First-principles data

At the RPBE//r2SCAN+rVV10 level, the ligand transfer F* + Al(CH3)3 → CH3* + AlF(CH3)2, which hands CH3 to a top Hf atom (originally bonded to 5 F and 3 O; already with 2 CH3 in place of as many F) on F-covered monoclinic HfO2(-111), 18.3 F atoms/nm² (lateral cell area of 1.31 nm²) (remark: not checked against measurements; the starting surface has a lower form; the surface is metastable, as it has a lower form) shows a pre-reaction adsorption energy, negative for a bound state of 0.08 eV.